Within r2SCAN meta-GGA, rubidium dichromate (C2/c) is found to have an axial strain εa (%) at a volume strain of 1% of 0.35, a per cent change in b-axis length for a unit-cell volume change of 1 per cent of 0.40 and a relative change in cell parameter c (%) for a relative volume change of 1% of 0.24.
SrBi2Te4 (R-3m) was studied in r²SCAN+rVV10, where its E_above_hull equals 39 meV/atom, its E_coh per atom equals 3.17 eV per atom, its mass density equals 6.74 g cm⁻³ and its formation energy E_f calculated with spin–orbit coupling (SOC) equals -0.674 eV per atom.